Calculated properties

(110) surface of molybdenum with a 2×1 superstructure of oxygen in threefold hollows at half-monolayer coverage, O atom (in CO; bonded to C) of reacted Mo(CO)6 (split into C5MoO5 (on Mo and O) and CO (on Mo)), at a coverage of 0.89/nm² / r2SCAN on r2SCAN+rVV10 geometries (remark: other products may be lower) / Bader charge of O (ground state) -1.11 e / Bader charge of O (with the core hole, counting its charge) -0.73 e / adsorbate's gain of Bader electrons with the core hole (which overstates the charge transfer) 1.02
monoclinic InGaZnO4 (P2/m), (O_{i} + Sn_{Ga}) complex, Ga and Zn ordered in rows, charge -1, atom: O with 2 Zn at 1.87 to 1.88 Å, 1 Sn at 1.93 Å and 1 O at 2.44 Å, part of the defect / DFT-r2SCAN / Bader charge of O (ground state) -1.25 e
bare Ir(111), O atom (bonded to C; O-C 1.17 Å; one of 3 alike) of intact adsorbed Mo(CO)6, coverage 0.98 per nm² / r2SCAN on r2SCAN+rVV10 geometries (remark: at best metastable, as a reacted form is lower) / Bader charge of O (ground state) -1.14 e / Bader charge of O (with the core hole, counting its charge) -0.74 e / adsorbate's gain of Bader electrons with the core hole (which overstates the charge transfer) 0.86 / range of the initial-state O 1s shifts over the like atoms (highest less lowest) 0.16 eV
MIM structure with a monoclinic HfO2(010) dielectric, TiN(001) electrodes and 3.7 × 10¹⁴ cm⁻² of excess O, O atom (bonded to 3 Hf at 2.00 to 2.08 Å; 3.1 Å from the defect's centre; 4.4 Å into the monoclinic HfO2(010) from the electrode's outer plane) at interstitial O (1.7 Å into the monoclinic HfO2(010) from the electrode's outer plane) in a stack / DFT-r2SCAN (remark: one small model of the interface; includes a wider rearrangement of the stack) / Bader charge of O (ground state) -1.33 e / gain of electrons on the atom with a core hole (in the bands within about 1 eV of the Fermi level) 0.00
W(001)/Hf0.5Zr0.5O2 (orthorhombic)/W(001) + 6.0 O/nm², O atom (bonded to 2 Hf at 2.02 to 2.17 Å and 1 W at 2.07 Å; 2.5 Å from the defect's centre; 1.9 Å into the orthorhombic Hf0.5Zr0.5O2 from the electrode's outer plane that the polarization points away from) at interstitial O (in the electrode's outer plane that the polarization points away from) in a stack / DFT-r2SCAN (remark: one small model of the interface; the stack has a lower, rebuilt form) / Bader charge of O (ground state) -1.28 e / gain of electrons on the atom with a core hole (in the bands within about 1 eV of the Fermi level) -0.02
hydroxylated α-cristobalite SiO2(101) (single silanols, 4.9 OH/nm²), O atom (in C4H12NOSi; bonded to C and Si; accepting an H bond from O) of the adsorbed product of the step O-SiMe2(NMe2)* + N2O → O-SiMe(NMe2)(OMe)* + N2 (earlier: SiMe2(NMe2)2 binds at O-H and loses NMe2 as HNMe2), at a coverage of 0.61/nm² / r2SCAN on r2SCAN+rVV10 geometries (remark: the product may have lower forms) / Bader charge of O (ground state) -1.38 e / Bader charge of O (with the core hole, counting its charge) -0.78 e / adsorbate's gain of Bader electrons with the core hole (which overstates the charge transfer) 0.10
β-Ga2O3 (C2/m), S on O's site, charge 0, on the O site with 3 Ga at 1.84 to 1.94 Å, atom: O with 3 Ga at 1.85 to 1.95 Å, 2.8 Å from the defect / DFT-r2SCAN / Bader charge of O (ground state) -1.29 e / change in the Bader charge of O (from the perfect crystal) 0.01 e
TiN(111), with a full layer of O in the places of the next N, and H on one O in three, surface O atom (bonded to 3 Ti, and to B of the adsorbate; level with the adsorbate-free surface's top heavy atom) beside intact adsorbed BF3, coverage 1.08 per nm² / r2SCAN on r2SCAN+rVV10 geometries (remark: an idealized termination) / Bader charge of O (ground state) -1.43 e / Bader charge of O (with the core hole, counting its charge) -0.89 e
monoclinic HfZrO4 (Pc), La_{Zr} center, polar orthorhombic phase, Hf and Zr in alternate (001) planes, charge -1, atom: O with 1 Hf at 2.01 Å, 1 Zr at 2.05 Å and 1 La at 2.22 Å, 2.2 Å from the defect / DFT-r2SCAN / Bader charge of O (ground state) -1.31 e / change in the Bader charge of O (from the perfect crystal) 0.01 e
hydroxylated (-111) surface of monoclinic HfO2 with 2.3 terminal and 2.3 bridging OH groups per nm², surface O atom (bonded to H, O and Hf; donating an H bond to F; 0.1 Å below the adsorbate-free surface's top heavy atom) beside reacted F2 (split into 2 × F (on Hf)), at a coverage of 0.76/nm² / r2SCAN on r2SCAN+rVV10 geometries (remark: other products may be lower) / Bader charge of O (ground state) -0.73 e
alpha-Al2O3, vanadium substitutional on Al, charge +2, atom: O with 1 V at 1.77 Å and 3 Al at 1.93 to 2.13 Å, 1.8 Å from the defect / DFT-r2SCAN / Bader charge of O (ground state) -1.30 e / change in the Bader charge of O (from the perfect crystal) 0.37 e
TiB2 (P6/mmm), O migration by the interstitial mechanism, at the highest saddle for diffusion within the (001) plane, O next to 2 B / DFT-r2SCAN / Bader charge of O -1.64 e / Bader volume of O 8.1 Å³
Ru(0001) surface with a 1/4 ML p(2×2) oxygen adlayer in hcp hollow sites, O atom (in OH; bonded to H, and to 2 Ru of the surface) of the adsorbed product of the step H2O → OH* + H* (H2O dissociates at a bond to H), at a coverage of 0.99/nm² / r2SCAN on r2SCAN+rVV10 geometries (remark: the product may have lower forms) / Bader charge of O (ground state) -1.08 e / Bader charge of O (with the core hole, counting its charge) -0.79 e / adsorbate's gain of Bader electrons with the core hole (which overstates the charge transfer) 0.53
Si(100)-(2×1), with one Cl on each dimer atom, O atom (in O2S; bonded to S, and to Si of the surface) of reacted SO2 (inserted into a surface Si-Si bond), coverage 0.85 per nm² / r2SCAN on r2SCAN+rVV10 geometries (remark: other products may be lower) / Bader charge of O (ground state) -1.40 e / Bader charge of O (with the core hole, counting its charge) -0.85 e / adsorbate's gain of Bader electrons with the core hole (which overstates the charge transfer) 0.38
hydroxylated (-111) face of monoclinic-phase ZrO2 bearing 4.5 bridging OH groups per square nanometer, surface O atom (bonded to H and Zr; accepting an H bond from N; 0.4 Å above the adsorbate-free surface's top heavy atom) beside intact adsorbed SiMe3(NHSiMe3), at a coverage of 0.75/nm² / r2SCAN on r2SCAN+rVV10 geometries (remark: a bond of the surface opens) / Bader charge of O (ground state) -1.28 e / Bader charge of O (with the core hole, counting its charge) -0.80 e
cubic MgO (Fm-3m), O_{i} center, charge state -2 / DFT-r2SCAN / Bader charge of O (one atom 0.0 Å from the defect's centre) -1.54 e / Bader charge of Mg (mean over 4 atoms 1.8 Å from the defect's centre) 1.66 e / Bader charge of O (mean over 4 atoms 2.3 Å from the defect's centre) -1.63 e / Bader charge of O (mean over 7 atoms 3.5 Å from the defect's centre) -1.67 e